## bare RuAl(110), surface Al atom (bonded to 6 Ru and 4 Al, and to C of the adsorbate; level with the adsorbate-free surface's top heavy atom) beside intact adsorbed CH2, coverage 1.00 per nm²
r²SCAN ΔSCF on r²SCAN+rVV10 geometries results
remark: its lab check passed, but had no case like this; its calibration, in a metal, may not carry over
Al 2p3/2 binding energy (referenced to the Fermi level, calibrated to one measured line): 72.23 eV

## Mo [Im-3m, #229], step running along the [1-10] direction on the (110) facet, one atomic layer in height, derived from (5 5 -2) without reconstruction, steps separated by terraces of width 7.8 Å
GGA-PBEsol results
remark: the same calculation in r2SCAN+rVV10 missed its lab check
formation energy per step-edge period: 790 meV
formation energy per unit length of step edge: 178.5 meV/Å